Simulation summary

At the hybrid DFT (HSE06) level, monoclinic YMoO4 in C2/c shows an ion-clamped dielectric constant of 4.66, a refractive index of 2.16, a birefringence of 0.169, a reflectance R (hν < Eg) of 0.135 and an electronic polarizability αe of 9.59 Å³ per formula unit. According to DFT (r2SCAN), orthorhombic KCu2VS4 in Ama2 has an ion-clamped dielectric constant of 5.59, an ε0 − ε∞ of 4.90, a refractive index of 2.36, a birefringence of 0.294, a reflectance R (hν < Eg) of 0.164 and an electronic polarizability αe of 25.6 Å³ per formula unit.